Q: What does r²SCAN+rVV10 give for a 3-atom Pt cluster on Mo(110) (lowest flat-lying form)?
A: The d_min(Pt-Pt) in the cluster is 2.74 Å, the distance to the nearest surface Mo atom is 2.50 Å, the total Bader charge of the cluster is -2.21 e, the ms of the cluster (Hirshfeld, net) is 0.0 μB and the cluster–support adhesion energy, E_adh (gas-phase cluster fixed in the adsorbed geometry as reference, positive for binding) is 15.50 eV.

Q: What does DFT-PBEsol give for Pt_2 cluster on the bare TiN(111) surface with Ti as the outermost layer (lowest-energy 2D structure, lying flat) (remark: includes a change of the slab's own moment; the slab's magnetism may be an artefact)?
A: The d_min(Pt-Pt) in the cluster is 2.91 Å, the distance to the nearest surface Ti atom is 2.47 Å, the total Bader charge of the cluster is -2.08 e, the ms of the cluster (Hirshfeld, net) is 0.0 μB and the cluster–support adhesion energy, E_adh (gas-phase cluster fixed in the adsorbed geometry as reference, positive for binding) is 12.38 eV.

Q: What does r²SCAN+rVV10 give for a 3-atom Pt cluster on bare α-Al2O3(0001) (lowest heaped or upright form)?
A: The d_min(Pt-Pt) in the cluster is 2.44 Å, the distance to the nearest surface O atom is 2.08 Å, the total Bader charge of the cluster is -0.37 e, the ms of the cluster (Hirshfeld, net) is 0.0 μB and the cluster–support adhesion energy, E_adh (gas-phase cluster fixed in the adsorbed geometry as reference, positive for binding) is 3.77 eV.

Q: What does r²SCAN+rVV10 give for a 3-atom Pt cluster on bare GaN(10-10) (lowest heaped or upright form)?
A: The d_min(Pt-Pt) in the cluster is 2.41 Å, the distance to the nearest surface N atom is 2.06 Å, the total Bader charge of the cluster is -0.23 e, the ms of the cluster (Hirshfeld, net) is 1.8 μB and the cluster–support adhesion energy, E_adh (gas-phase cluster fixed in the adsorbed geometry as reference, positive for binding) is 6.85 eV.

Q: What does r²SCAN+rVV10 give for a 6-atom Pt cluster on monolayer h-BN (lowest heaped or upright form)?
A: The d_min(Pt-Pt) in the cluster is 2.40 Å, the distance to the nearest surface N atom is 2.19 Å, the total Bader charge of the cluster is -0.15 e, the ms of the cluster (Hirshfeld, net) is 2.0 μB and the cluster–support adhesion energy, E_adh (gas-phase cluster fixed in the adsorbed geometry as reference, positive for binding) is 3.37 eV.

Task: estimate the DFT-PBEsol result for a 6-atom Pt cluster on bare cubic TaN(100), distorted (lowest heaped or upright form) (remark: the thin slab's layers came apart, and that gain counts as binding; a soft, vacancy-free slab, unlike the real crystal).
Answer: d_min(Pt-Pt) in the cluster 2.58 Å, distance to the nearest surface Ta atom 2.42 Å, total Bader charge of the cluster -2.77 e, ms of the cluster (Hirshfeld, net) 0.0 μB and cluster–support adhesion energy, E_adh (gas-phase cluster fixed in the adsorbed geometry as reference, positive for binding) 14.33 eV

Q: What does r²SCAN+rVV10 give for a 2-atom Pt cluster on W(110) (lowest flat-lying form)?
A: The d_min(Pt-Pt) in the cluster is 2.88 Å, the distance to the nearest surface W atom is 2.52 Å, the total Bader charge of the cluster is -1.55 e, the ms of the cluster (Hirshfeld, net) is 0.0 μB and the cluster–support adhesion energy, E_adh (gas-phase cluster fixed in the adsorbed geometry as reference, positive for binding) is 11.70 eV.

Q: What does r²SCAN+rVV10 give for a 3-atom Pt cluster on Ta(110) (lowest flat-lying form)?
A: The d_min(Pt-Pt) in the cluster is 2.86 Å, the distance to the nearest surface Ta atom is 2.53 Å, the total Bader charge of the cluster is -2.85 e, the ms of the cluster (Hirshfeld, net) is 0.0 μB and the cluster–support adhesion energy, E_adh (gas-phase cluster fixed in the adsorbed geometry as reference, positive for binding) is 18.41 eV.

Q: What does RPBE give for a 5-atom Pt cluster on Co(0001) (lowest heaped or upright form)?
A: The d_min(Pt-Pt) in the cluster is 2.69 Å, the distance to the nearest surface Co atom is 2.47 Å, the total Bader charge of the cluster is -1.32 e, the ms of the cluster (Hirshfeld, net) is 2.2 μB and the cluster–support adhesion energy, E_adh (gas-phase cluster fixed in the adsorbed geometry as reference, positive for binding) is 9.64 eV.

Task: estimate the r²SCAN+rVV10 result for the AlN(10-10)-supported Pt_2 cluster (bare support) (minimum-energy piled-up or vertical arrangement).
Answer: d_min(Pt-Pt) in the cluster 2.33 Å, distance to the nearest surface N atom 2.05 Å, total Bader charge of the cluster -0.40 e, ms of the cluster (Hirshfeld, net) 1.9 μB and cluster–support adhesion energy, E_adh (gas-phase cluster fixed in the adsorbed geometry as reference, positive for binding) 3.53 eV

Q: What does r²SCAN+rVV10 give for a 5-atom Pt cluster on bare β-Si3N4(0001) (lowest heaped or upright form) (remark: the surface is metastable, as it has a lower form)?
A: The d_min(Pt-Pt) in the cluster is 2.45 Å, the distance to the nearest surface N atom is 2.02 Å, the total Bader charge of the cluster is -0.94 e, the ms of the cluster (Hirshfeld, net) is 1.7 μB and the cluster–support adhesion energy, E_adh (gas-phase cluster fixed in the adsorbed geometry as reference, positive for binding) is 13.13 eV.

Task: estimate the r²SCAN+rVV10 result for the TaC(100)-supported Pt_6 cluster (bare support) (minimum-energy piled-up or vertical arrangement).
Answer: d_min(Pt-Pt) in the cluster 2.61 Å, distance to the nearest surface C atom 1.98 Å, total Bader charge of the cluster -2.21 e, ms of the cluster (Hirshfeld, net) 0.0 μB and cluster–support adhesion energy, E_adh (gas-phase cluster fixed in the adsorbed geometry as reference, positive for binding) 17.60 eV